Calculated properties

* Si vacancy near the interface of HfO2/SiO2 on Si0.75Ge0.25(001) strained to Si, 1.7 Å into the Si0.75Ge0.25 from interface 1, the upper (001) face of Si0.75Ge0.25 against SiO2, at a site bonded to 1 Ge + 3 Si: HISS (remark: one site in one model; a nearby site is lower; a lower state of another sort isn't counted; includes a wider rearrangement of the stack; not converged with the cell's size; an unsure charge correction; the same calculation in HSE06 missed its lab check) thermodynamic charge-state transition energy (0/-4) from the valence band top of Si<sub>0.75</sub>Ge<sub>0.25</sub> 0.32 eV